CaCoNi2Ga4 in R-3m, No. 166 was studied in MACE-MPA-0 (machine-learned potential), where its isotropic shear modulus μ (Hill approximation) equals 41.64 GPa, its modulus of elasticity (Hill average) equals 106.7 GPa, its C11 equals 171.9 GPa, its C12 equals 65.27 GPa, its C13 equals 42.27 GPa and its C33 equals 111.6 GPa.
La2Pt2Mg in P4/mbm, No. 127 was studied in PET-OMAD-S (machine-learned potential), where its isotropic shear modulus μ (Hill approximation) equals 15.87 GPa, its modulus of elasticity (Hill average) equals 44.38 GPa, its C11 equals 77.55 GPa, its C12 equals 67.72 GPa, its C13 equals 66.27 GPa and its C33 equals 111.8 GPa.
ZnSiSb2 in I-42d, No. 122 was studied in PET-OMAD-S (machine-learned potential), where its isotropic shear modulus μ (Hill approximation) equals 30.47 GPa, its modulus of elasticity (Hill average) equals 76.41 GPa, its C11 equals 79.24 GPa, its C12 equals 37.82 GPa, its C13 equals 38.38 GPa and its C33 equals 78.16 GPa.
Within EAM (force field), Ag5Cu3 in Pmm2 is found to have an isotropic shear modulus μ (Hill approximation) of 31.12 GPa, a modulus of elasticity (Hill average) of 85.58 GPa, a Poisson's ratio (Hill) of 0.375, a longitudinal acoustic velocity (polycrystalline average) of 3.985 km s⁻¹, a polycrystalline transverse sound velocity of 1.782 km s⁻¹ and a Debye temperature derived from elastic moduli of 240.3 K.
Within r²SCAN, Rb2PdBr3I in Amm2, No. 38 is found to have an isotropic shear modulus μ (Hill approximation) of 6.43 GPa, a modulus of elasticity (Hill average) of 16.08 GPa, a Poisson's ratio (Hill) of 0.251, a longitudinal acoustic velocity (polycrystalline average) of 2.236 km s⁻¹, a polycrystalline transverse sound velocity of 1.288 km s⁻¹ and a Debye temperature derived from elastic moduli of 125.1 K.
Within GFN1-xTB (tight binding), ordered In0.6Al0.1Ga0.3P in C2, No. 5 is found to have an isotropic shear modulus μ (Hill approximation) of 30.45 GPa, a modulus of elasticity (Hill average) of 79.97 GPa, a Γ-point frequency of the computational cell's topmost phonon branch of 378.7 cm⁻¹, a mixing enthalpy with respect to I-4m2 In3Ga2P5 and I-4m2 In3Al2P5 of -10.65 meV atom⁻¹, a Poisson's ratio (Hill) of 0.313 and an empirical Vickers hardness estimate of 4.598 GPa.
Within PET-OMat-S (machine-learned potential), ordered Hf2Ge0.5Si0.5 in P4/mcc, No. 124 is found to have an isotropic shear modulus μ (Hill approximation) of 88.95 GPa, a modulus of elasticity (Hill average) of 218.4 GPa, a C11 of 236.0 GPa, a C12 of 85.10 GPa, a C13 of 79.12 GPa and a C33 of 242.8 GPa.
Within r²SCAN, Tl3SbAs2Te6 in C2/m is found to have an isotropic shear modulus μ (Hill approximation) of 20.44 GPa, a modulus of elasticity (Hill average) of 51.35 GPa, a mixing enthalpy with respect to R-3m TlAsTe2 and R-3m TlSbTe2 of 4.846 meV atom⁻¹, a Poisson's ratio (Hill) of 0.256, a longitudinal acoustic velocity (polycrystalline average) of 2.957 km s⁻¹ and a polycrystalline transverse sound velocity of 1.694 km s⁻¹.
Within MACE-MPA-0 (machine-learned potential), Co3Pd in P63/mmc is found to have an isotropic shear modulus μ (Hill approximation) of 82.12 GPa, a modulus of elasticity (Hill average) of 214.1 GPa, a C11 of 297.0 GPa, a C12 of 131.1 GPa, a C13 of 110.8 GPa and a C33 of 338.3 GPa.
MnFe3Ni2 in C2/m was studied in MEAM (force field), where its isotropic shear modulus μ (Hill approximation) equals 47.77 GPa, its modulus of elasticity (Hill average) equals 130.9 GPa, its Poisson's ratio (Hill) equals 0.370, its longitudinal acoustic velocity (polycrystalline average) equals 5.375 km s⁻¹, its polycrystalline transverse sound velocity equals 2.438 km s⁻¹ and its Debye temperature derived from elastic moduli equals 360.4 K.
Ni8N in Fm-3m, No. 225 was studied in MACE-MPA-0 (machine-learned potential), where its isotropic shear modulus μ (Hill approximation) equals 84.39 GPa, its modulus of elasticity (Hill average) equals 224.7 GPa, its C11 equals 301.9 GPa, its C12 equals 181.8 GPa, its C44 equals 106.0 GPa and its Poisson's ratio (Hill) equals 0.331.
SrCaZnN2 in I4mm was studied in HSE06, where its isotropic shear modulus μ (Hill approximation) equals 40.65 GPa, its modulus of elasticity (Hill average) equals 103.7 GPa, its C11 equals 137.7 GPa, its C12 equals 28.08 GPa, its C13 equals 44.44 GPa and its C33 equals 202.4 GPa.
ordered CdSn0.75Ge0.25As2 in I-4m2, No. 119 was studied in PET-OMAD-S (machine-learned potential), where its isotropic shear modulus μ (Hill approximation) equals 22.34 GPa, its modulus of elasticity (Hill average) equals 59.00 GPa, its Γ-point frequency of the computational cell's topmost phonon branch equals 236.4 cm⁻¹, its mixing enthalpy with respect to P-4m2 CdGeAs2 and P-4m2 CdSnAs2 equals 3.785 meV atom⁻¹, its Poisson's ratio (Hill) equals 0.321 and its longitudinal acoustic velocity (polycrystalline average) equals 3.879 km s⁻¹.
Within MACE-MPA-0 (machine-learned potential), BaIn6Al2 in P4/mmm, No. 123 (remark: doubtful: it relaxed to a cell whose proportions differ from the given one's by over 8%) is found to have an isotropic shear modulus μ (Hill approximation) of 4.46 GPa, a modulus of elasticity (Hill average) of 12.82 GPa, a C11 of 45.66 GPa, a C12 of 27.79 GPa, a C13 of 30.40 GPa and a C33 of 43.68 GPa.
AuAsTe in Cm was studied in PET-OMAD-S (machine-learned potential), where its isotropic shear modulus μ (Hill approximation) equals 22.35 GPa, its modulus of elasticity (Hill average) equals 58.07 GPa, its Poisson's ratio (Hill) equals 0.299, its longitudinal acoustic velocity (polycrystalline average) equals 2.864 km s⁻¹, its polycrystalline transverse sound velocity equals 1.534 km s⁻¹ and its Debye temperature derived from elastic moduli equals 178.6 K.
Ti4FeNi in P4/mmm was studied in PET-OMat-S (machine-learned potential), where its isotropic shear modulus μ (Hill approximation) equals 60.33 GPa, its modulus of elasticity (Hill average) equals 158.2 GPa, its C11 equals 245.8 GPa, its C12 equals 83.04 GPa, its C13 equals 103.8 GPa and its C33 equals 190.5 GPa.
Within MACE-MPA-0 (machine-learned potential), Cd2AlIn3O8 in R-3m is found to have an isotropic shear modulus μ (Hill approximation) of 49.40 GPa, a modulus of elasticity (Hill average) of 131.9 GPa, a Γ-point frequency of the computational cell's topmost phonon branch of 597.7 cm⁻¹, a mixing enthalpy with respect to Fd-3m CdIn2O4 and Fd-3m CdAl2O4 of 27.28 meV atom⁻¹, a Poisson's ratio (Hill) of 0.335 and a longitudinal acoustic velocity (polycrystalline average) of 5.585 km s⁻¹.
Within PET-OMat-S (machine-learned potential), In2GaAs2Sb in Pm, No. 6 is found to have an isotropic shear modulus μ (Hill approximation) of 25.69 GPa, a modulus of elasticity (Hill average) of 65.07 GPa, a Poisson's ratio (Hill) of 0.266 and an empirical Vickers hardness estimate of 3.880 GPa.
Within SevenNet-l3i5 (machine-learned potential), LaYSbO4I in I4/mmm, No. 139 is found to have an isotropic shear modulus μ (Hill approximation) of 21.70 GPa, a modulus of elasticity (Hill average) of 57.50 GPa, a Γ-point frequency of the computational cell's topmost phonon branch of 537.3 cm⁻¹, a mixing enthalpy with respect to P4/mmm LaY2O4I and P4/mmm LaSb2O4I of -33.87 meV atom⁻¹ and a Poisson's ratio (Hill) of 0.325.
Co3Ni2Ag3 in Cmmm, No. 65 was studied in EAM (force field), where its isotropic shear modulus μ (Hill approximation) equals 42.86 GPa, its modulus of elasticity (Hill average) equals 116.9 GPa, its Γ-point frequency of the computational cell's topmost phonon branch equals 243.9 cm⁻¹, its Poisson's ratio (Hill) equals 0.364, its longitudinal acoustic velocity (polycrystalline average) equals 4.618 km s⁻¹ and its polycrystalline transverse sound velocity equals 2.137 km s⁻¹.
Within PET-MAD-S 1.6 (machine-learned potential), ordered BaAg2Sn0.5Ge1.5 in Amm2, No. 38 is found to have an isotropic shear modulus μ (Hill approximation) of 29.10 GPa, a modulus of elasticity (Hill average) of 74.82 GPa, a Γ-point frequency of the computational cell's topmost phonon branch of 217.3 cm⁻¹, a mixing enthalpy with respect to I4/mmm BaAg2Sn2 and I4/mmm BaAg2Ge2 of 4.821 meV atom⁻¹, a Poisson's ratio (Hill) of 0.285 and a longitudinal acoustic velocity (polycrystalline average) of 3.658 km s⁻¹.
Within PET-OMat-S (machine-learned potential), CrPt5 in P4/mmm is found to have an isotropic shear modulus μ (Hill approximation) of 75.79 GPa, a modulus of elasticity (Hill average) of 203.9 GPa, a C11 of 375.2 GPa, a C12 of 110.6 GPa, a C13 of 177.7 GPa and a C33 of 291.6 GPa.
CoCu6 in R-3m, No. 166 was studied in MEAM (force field), where its isotropic shear modulus μ (Hill approximation) equals 55.25 GPa, its modulus of elasticity (Hill average) equals 148.2 GPa, its C11 equals 250.1 GPa, its C12 equals 116.4 GPa, its C13 equals 101.2 GPa and its C33 equals 259.0 GPa.
FeCuTi4Si4 in Cm, No. 8 was studied in PET-OMat-S (machine-learned potential), where its isotropic shear modulus μ (Hill approximation) equals 70.97 GPa, its modulus of elasticity (Hill average) equals 184.1 GPa, its Γ-point frequency of the computational cell's topmost phonon branch equals 449.8 cm⁻¹, its mixing enthalpy with respect to C2/m FeTi2Si2 and C2/m CuTi2Si2 equals 26.13 meV atom⁻¹, its Poisson's ratio (Hill) equals 0.297 and its longitudinal acoustic velocity (polycrystalline average) equals 7.056 km s⁻¹.
Within PBEsol, LiAgHgSnS3Te in P1, No. 1 is found to have an isotropic shear modulus μ (Hill approximation) of 14.69 GPa, a modulus of elasticity (Hill average) of 39.42 GPa, a Γ-point frequency of the computational cell's topmost phonon branch of 368.9 cm⁻¹, a mixing enthalpy with respect to Cm Ag2HgSnS3Te and Cm Li2HgSnS3Te of -2.302 meV atom⁻¹, a Poisson's ratio (Hill) of 0.342 and a longitudinal acoustic velocity (polycrystalline average) of 3.348 km s⁻¹.
Within BEEF-vdW, ordered Cd0.75Zn0.25S0.25Te0.5Se0.25 in Pm, No. 6 is found to have an isotropic shear modulus μ (Hill approximation) of 13.20 GPa, a modulus of elasticity (Hill average) of 35.45 GPa, a Γ-point frequency of the computational cell's topmost phonon branch of 230.2 cm⁻¹, a mixing enthalpy with respect to Amm2 Cd3ZnSTe3 and Amm2 Cd3ZnSSe3 of 16.73 meV atom⁻¹, a Poisson's ratio (Hill) of 0.343 and a longitudinal acoustic velocity (polycrystalline average) of 3.280 km s⁻¹.
Within MACE-MPA-0 (machine-learned potential), CaPbSn2TeS3 in C2/m is found to have an isotropic shear modulus μ (Hill approximation) of 22.51 GPa, a modulus of elasticity (Hill average) of 58.39 GPa, a Γ-point frequency of the computational cell's topmost phonon branch of 226.5 cm⁻¹, a Poisson's ratio (Hill) of 0.297, a longitudinal acoustic velocity (polycrystalline average) of 3.845 km s⁻¹ and a polycrystalline transverse sound velocity of 2.067 km s⁻¹.
Ta3Te4 in P63/m was studied in MACE-MPA-0 (machine-learned potential), where its isotropic shear modulus μ (Hill approximation) equals 33.78 GPa, its modulus of elasticity (Hill average) equals 84.98 GPa, its C11 equals 81.37 GPa, its C12 equals 30.86 GPa, its C13 equals 50.47 GPa and its C33 equals 125.0 GPa.
Ru4NiAl2Ge3 in Cm, No. 8 was studied in PET-OMat-S (machine-learned potential), where its isotropic shear modulus μ (Hill approximation) equals 69.70 GPa, its modulus of elasticity (Hill average) equals 186.6 GPa, its Γ-point frequency of the computational cell's topmost phonon branch equals 322.8 cm⁻¹, its mixing enthalpy with respect to C2/m Ru4NiGe5 and C2/m Ru4NiAl5 equals -39.24 meV atom⁻¹, its Poisson's ratio (Hill) equals 0.339 and its longitudinal acoustic velocity (polycrystalline average) equals 5.627 km s⁻¹.
ScTi4In5 in P4/mmm was studied in MACE-MPA-0 (machine-learned potential), where its isotropic shear modulus μ (Hill approximation) equals 47.38 GPa, its modulus of elasticity (Hill average) equals 120.9 GPa, its C11 equals 148.7 GPa, its C12 equals 45.21 GPa, its C13 equals 72.78 GPa and its C33 equals 128.5 GPa.
Sr2AlGeAs in P21/m, No. 11 was studied in PBEsol, where its isotropic shear modulus μ (Hill approximation) equals 18.60 GPa, its modulus of elasticity (Hill average) equals 46.78 GPa, its Γ-point frequency of the computational cell's topmost phonon branch equals 395.8 cm⁻¹, its Poisson's ratio (Hill) equals 0.258, its longitudinal acoustic velocity (polycrystalline average) equals 3.752 km s⁻¹ and its polycrystalline transverse sound velocity equals 2.143 km s⁻¹.
Within PET-MAD-S 1.6 (machine-learned potential), ordered Pd2Al0.5Ga0.5S3 in P1, No. 1 is found to have an isotropic shear modulus μ (Hill approximation) of 29.39 GPa, a modulus of elasticity (Hill average) of 78.62 GPa, a Γ-point frequency of the computational cell's topmost phonon branch of 465.9 cm⁻¹, a mixing enthalpy with respect to Cm Pd2GaS3 and Cm Pd2AlS3 of 0.454 meV atom⁻¹, a Poisson's ratio (Hill) of 0.337 and a longitudinal acoustic velocity (polycrystalline average) of 4.812 km s⁻¹.